Simulation summary

We ran r2SCAN+rVV10 on CH6Br3CaP in P1 and found that its mean Bader charge (Ca) is 1.54 e, its mean Bader charge (C) is -0.79 e, its mean Bader charge (P) is 2.69 e, its mean Bader charge (H) is -0.19 e and its mean Bader charge (Br) is -0.78 e. We ran r2SCAN+rVV10 on Ba2As2Se5 in Cc and found that its nearest neighbours (As–Se) is 2.33 Å and its nearest neighbours (Ba–Se) is 3.31 Å. We ran r2SCAN on Ba2ScAlO5 in Cm and found that its mean Bader basin volume (Ba) is 24.9 Å³, its mean Bader basin volume (Sc) is 8.9 Å³, its mean Bader basin volume (Al) is 3.5 Å³ and its mean Bader basin volume (O) is 15.4 Å³. When Cs3Pa2UAs6 in C2/m is calculated with r2SCAN+rVV10, the sizes of spin moments (with spin-orbit coupling, U) is 1.40 μB. We ran r2SCAN+rVV10 on Mg2In2S5 in R3m and found that its mean Bader basin volume (Mg) is 6.3 Å³, its mean Bader basin volume (In) is 16.9 Å³ and its mean Bader basin volume (S) is 32.3 Å³. We ran r2SCAN on AgCrSnSe4 in Imma and found that its hole mass (along c) is 0.66 m_e, its hole mass (along a) is 0.77 m_e and its hole mass (along b) is 1.4 m_e. We ran r2SCAN on IrPdSb in P21/m and found that its electrons per atom (filled shells, Sb 5p) is 3.2 and its band centre from the Fermi level (filled shells, Sb 5p) is -4.70 eV. We ran r2SCAN+U on ScCrO3 in P2_13 and found that its nearest neighbours (Cr–O) is 2.01 Å and its nearest neighbours (Sc–O) is 2.05 Å. When NaCu2TeCl8 in P-1 is calculated with r2SCAN+U+rVV10, the energy above hull is 44 meV/atom, the density is 3.19 g/cm³ and the formation energy with spin-orbit coupling is -0.906 eV/atom. We ran r2SCAN+rVV10 on HgP2 in R3m and found that its elastic constant (C11) is 122 GPa, its elastic constant (C12) is 23.5 GPa, its elastic constant (C13) is 9.9 GPa, its elastic constant (C33) is 35.1 GPa, its elastic constant (C44) is 3.9 GPa and its elastic constant (C14) is 0.4 GPa. When Rb2CrF5 in Pnma is calculated with r2SCAN+U, the largest spin moment within a sphere is 2.37 μB and the best other order less best altermagnet is -8.4 meV per magnetic atom. We ran r2SCAN on RbLa2NbO6 in C2/m and found that its electron effective mass is 3.00 electron masses. When Ba2Cu2Te4O11Br2 in P-1 is calculated with r2SCAN+U, the energy above hull is 0.0 meV/atom, the density is 5.53 g/cm³ and the formation energy with spin-orbit coupling is -1.585 eV/atom. When EuB2S4 in P2_1/c is calculated with r2SCAN, the electrons per atom (filled shells, Eu 5d) is 1.2, the electrons per atom (filled shells, Eu 4f) is 7.0, the band centre from the valence band top (filled shells, Eu 4f) is -0.08 eV, the electrons per atom (filled shells, B 2p) is 2.3, the electrons per atom (filled shells, S 3p) is 4.4 and the band centre from the valence band top (filled shells, S 3p) is -4.79 eV. When Sc2Ni2Rh4B in I4/mmm is calculated with r2SCAN, the colour CIELAB (L*) is 79, the colour CIELAB (a*) is 1, the colour CIELAB (b*) is -1 and the colour CIELAB (C*) is 1. As measured, MgHg (Pm-3m) has a formation enthalpy of -56.3 kJ/mol for MgHg (298 K, Knudsen effusion mass spectrometry). When B2 MgHg is calculated with r2SCAN, the formation energy is -0.2 eV per atom.